Simulation summary

[DFT-r2SCAN] low-density a-InGaZnO4 (ρ = 5.53 g/cm³), O atom (bonded to 2 In and 1 Ga; 2.23 Å from the defect) at an O vacancy (charge +2; the missing O was bonded to 2 In, 1 Ga and 1 Zn; nearest metals Ga at 2.0 Å, Zn at 2.0 Å, In at 2.2 Å, In at 2.7 Å and In at 2.8 Å) (remark: not checked against measurements; a learned potential made the glass; without the cell's charged background, about 0.2 eV higher per unit of positive charge; with the core hole its sign may differ): initial-state O 1s binding-energy shift (relative to its element's mean in the defect-free film) = 0.86 eV, initial-state O 1s binding-energy shift (relative to the same atom without the defect) = 0.54 eV